Compound, Symmetry, Method, Polycrystalline shear modulus in the Voigt-Reuss-Hill approximation [GPa], Isotropic Young's modulus in the Voigt–Reuss–Hill (VRH) scheme [GPa], Poisson's ratio νH in the Hill approximation, Longitudinal acoustic velocity (polycrystalline average) [km/s], Aggregate shear-wave velocity VS [km/s], Debye temperature derived from elastic moduli [K]
CaO₂, "Immm, no. 71", HSE, 46.22, 119.8, 0.296, 7.139, 3.845, 546.9